rhombohedral CaFe2O6Sn [R3] was studied in HSE06 hybrid DFT, where its largest absolute integrated magnetization in any Fe atomic sphere equals 3.99 μB.

orthorhombic C6H4CuN4O2 [P2_12_12_1] was studied in HSE06 hybrid DFT, where its largest absolute integrated magnetization in any Cu atomic sphere equals 0.73 μB.

trigonal BaCl8Co2Ni [P-3] was studied in HSE06 hybrid DFT, where its largest absolute integrated magnetization in any Co atomic sphere equals 2.59 μB and its largest absolute integrated magnetization in any Ni atomic sphere equals 1.67 μB.

triclinic Ca(VO)2(PO4)2·4H2O [P1] was studied in HSE06 hybrid DFT, where its largest absolute integrated magnetization in any V atomic sphere equals 0.72 μB and its largest absolute integrated magnetization in any O atomic sphere equals 0.11 μB.

monoclinic Co3Cs2F12Rh [C2/m] was studied in HSE06 hybrid DFT, where its largest absolute integrated magnetization in any Co atomic sphere equals 3.19 μB.

rhombohedral Cr3K3O8Ti [R-3m] was studied in HSE06 hybrid DFT, where its largest absolute integrated magnetization in any Cr atomic sphere equals 2.48 μB.

Within HSE06 hybrid DFT, monoclinic CeHo2N4Tm [P2/m] (remark: 4f moments left out) is found to have a largest absolute integrated magnetization in any Ce atomic sphere of 0.73 μB.

TiVO4 [P21/c] was studied in HSE06 hybrid DFT, where its largest absolute integrated magnetization in any V atomic sphere equals 0.81 μB.

Within HSE06 hybrid DFT, tetragonal F4Pa [P-42_1c] is found to have a largest absolute integrated magnetization in any Pa atomic sphere of 0.82 μB.

Within HSE06 hybrid DFT, trigonal C2Fe2O7 [P321] is found to have a largest absolute integrated magnetization in any Fe atomic sphere of 3.71 μB.

Within HSE06 hybrid DFT, orthorhombic Cl5OTe7W [Pcca] is found to have a largest absolute integrated magnetization in any W atomic sphere of 0.32 μB.

triclinic Li3O8P2V [P-1] was studied in HSE06 hybrid DFT, where its largest absolute integrated magnetization in any V atomic sphere equals 1.55 μB.